According to r²SCAN+rVV10, the ligand transfer F* + SiFCl3 → Cl* + SiF2Cl2, which hands Cl to a top Hf atom (originally bonded to 5 F and 3 O) on fluorinated m-HfO2(-111) with 18.3 F/nm² (surface unit cell of 1.31 nm²) (remark: the starting site has a lower form; the surface is metastable, as it has a lower form) has a Cl-Hf separation at the saddle point (bond formed in the reaction) of 2.71 angstrom, a Si-F separation at the saddle point (bond formed in the reaction) of 1.78 angstrom, a r(Si-Cl) at the TS, bond broken of 2.31 angstrom, a r(F-Hf) at the TS, bond broken of 2.12 angstrom and a lower bound on the imaginary-mode wavenumber of the transition state of 56 1/cm.